{"formula": "H_ad–Mo_W complex, free-standing 2H-phase WS2 single layer", "xc": "r2SCAN+rVV10", "remark": "not checked against measurements", "formation energy when neutral (from bcc Mo, H2 gas and bcc W) [eV]": 1.41}